{"formula": "Pt3Ge5S3Se5", "case": "free-standing 2D crystal", "xc": "r2SCAN+rVV10", "work function [eV]": 4.34}
{"formula": "NbW2S6", "case": "free-standing 2D crystal, εxx = +2.4%, other strain components zero, x ∥ shortest lattice vector", "xc": "DFT (LDA)", "work function [eV]": 6.03}
{"formula": "TiMoSe2Te2", "case": "free-standing 2D crystal", "xc": "rVV10", "remark": "doubtful", "work function [eV]": 4.95}
{"formula": "TaInPBr", "case": "sheet, on the lattice of TaInPI", "xc": "HSE03", "remark": "doubtful", "work function [eV]": 3.84}
{"formula": "TaMo3SeTe7", "case": "free-standing 2D crystal", "xc": "DFT (r2SCAN)", "remark": "doubtful", "work function [eV]": 4.63}
{"formula": "TiSSe", "case": "free-standing 2D crystal", "xc": "DFT (r2SCAN)", "remark": "doubtful", "work function [eV]": 5.50}
{"formula": "ZrSnSe4", "case": "free-standing 2D crystal, keeping the ZrTiSe4 lattice", "xc": "PBE+SOC", "work function [eV]": 5.34}
{"formula": "WReSe4", "case": "sheet, +3.6% biaxial strain in its plane", "xc": "DFT (r2SCAN)", "work function [eV]": 5.05}
{"formula": "CuAlPBr", "case": "free-standing 2D crystal", "xc": "DFT (r2SCAN)", "remark": "doubtful", "work function [eV]": 4.55}
{"formula": "cupric oxide", "case": "free-standing 2D crystal", "xc": "WC", "work function [eV]": 5.26}
{"formula": "NbSSe", "case": "free-standing 2D crystal", "xc": "DFT-PBE", "remark": "doubtful", "work function [eV]": 5.63}
{"formula": "HfSnSe4", "case": "free-standing 2D crystal", "xc": "optB86b-vdW", "work function [eV]": 6.05}